First-principles data

Calculations on the point defect Ag_Cu (q = 0) in hexagonal Sr2AgCuAs2 (P-6m2, No. 187) (24-site supercell) with HSE06 yield a theoretical largest Eg near the Fermi energy of 0.609 eV and a theoretical gap between the highest occupied and lowest unoccupied levels of 0.609 eV.
Calculations on the (110) surface of CuGeNO (Pmc21) (8.4 Å film) with r2SCAN+D3(BJ) yield an electron work function of 5.45 eV.
With r2SCAN, we obtain for the point defect V_Sr (q = 0) in tetragonal SrCoSi (P4/nmm, No. 129) (24-atom supercell, referenced to the pure elements) an E_form of 2.52 eV.
With HSE06, we obtain for the point defect V_Ag (q = 0) (site 1 of 3) in monoclinic MgAg3 (C2/m, No. 12) (32-site supercell) a DOS within ~0.4 eV of EF of 0.223 states/eV per atom.